{"formula": "Ti2TaNb8", "sg": "C2/m", "case": "(110) surface, 8.6 Å film", "xc": "DFT (r2SCAN)", "surface energy per unit area [J/m²]": 2.43}
{"formula": "VCoAs", "sg": "Pnma", "case": "(001) surface, 6.8 Å film", "xc": "PET-OMat-S (machine-learned potential)", "surface energy per unit area [J/m²]": 1.89}
{"formula": "LaPdZn", "sg": "P31m", "xc": "DFT (r2SCAN)", "near-Fermi-level density of states (DOS, window half-width ≈ 0.4 eV) [states/eV per atom]": 0.649}
{"formula": "FeCu₂GeSe₄", "sg": "Fmm2", "case": "Zn_{Cu}, sublattice concentration 1/8", "xc": "BEEF-vdW", "near-Fermi-level density of states (DOS, window half-width ≈ 0.4 eV) [states/eV per atom]": 0.355, "net spin magnetisation per cell [μ_B]": 0.000, "largest single-site spin moment (m_max) [μ_B]": 2.978}
{"formula": "pyrite-type FeTe₂ (001)", "case": "slab thickness = 15.4 Å", "xc": "r2SCAN+rVV10", "surface energy per unit area [J/m²]": 1.01}
{"formula": "Ba8AuIn2", "sg": "C2/m", "case": "(001) surface, 7.6 Å film", "xc": "hybrid DFT (HSE06)", "near-Fermi-level density of states (DOS, window half-width ≈ 0.2 eV) [states/eV per atom]": 0.910}
{"formula": "MgAg₃ZnGa intermetallic", "sg": "P2₁/m", "case": "(001)-oriented surface, slab thickness = 8.9 Å", "xc": "DFT (r2SCAN)", "average distance from each atom to its closest neighbor [angstrom]": 2.745, "distance between the top and bottom atomic planes of the slab [angstrom]": 6.965, "shortest interatomic distance [angstrom]": 2.694}
{"formula": "yttrium nickel copper arsenide (Y₂Ni₄CuAs₃)", "sg": "P-4m2", "case": "V_{As}× (4-fold site), 30-atom supercell, referenced to the pure elements", "xc": "DFT-PBEsol", "defect formation enthalpy ΔHf [eV]": 3.61}